Calculated properties

At the DFT-r2SCAN level, a Si vacancy with added 2 H near the interface of SiO2 on the polar faces of 4H-SiC (3.2 Å into the 4H-SiC from interface 1, the Si face, (0001), of 4H-SiC against SiO2) (remark: one site in one model; the defect moves or rebonds away from this site; a broken-symmetry spin state; not checked against measurements) shows a binding energy (positive if bound) relative to 2 separate atoms of interstitial H 7.0 Å into the 4H-SiC (Fermi level at the VBM of 4H-SiC) of 3.36 eV.